DFT results

Calculations on ZnWO₄ in P2/c, no. 13 with RPBE (remark: it relaxed far from the starting structure) yield an elastic constant C33 of 173 GPa, an elastic constant C44 of 4.9 GPa and an elastic constant C66 of 2.5 GPa.
With DFT-HSE06, we obtain for LiGdF4 in I41/a an elastic constant C33 of 155 GPa, an elastic constant C44 of 38.5 GPa and an elastic constant C66 of 27.3 GPa.
Calculations on chalcopyrite ZnSiP₂ with DFT-HSE06 yield an elastic constant C33 of 144 GPa, an elastic constant C44 of 74.7 GPa and an elastic constant C66 of 71.8 GPa.
With B3LYP, we obtain for hcp Hf in P63/mmc an elastic constant C33 of 197 GPa, an elastic constant C44 of 68.0 GPa and an elastic constant C66 of 66.3 GPa. In experiments on it, the C33 is 196.9 GPa (α, hcp, single crystal, 298 K, adiabatic), the C44 is 55.7 GPa and the C66 is 52 GPa (hcp, single crystal, 298 K, contains 4.1 mass% Zr).